Formula; System; Functional; Remark; Solution energy (taking up monoclinic ZrO2 and giving off monoclinic HfO2) [eV per Zr]; Change on doping in the vacuum-level step (face near the dopants minus far face) [eV]
freestanding (001)-oriented monoclinic HfO2 (P21/c) thin film with a thickness of 6 cation layers; 2×1 lateral cell (53 Å²), no adsorbates, 1 substitutional Zr at Hf sites, dopants in the subsurface cation layer; r2SCAN+rVV10; not checked against measurements; -0.019; -0.02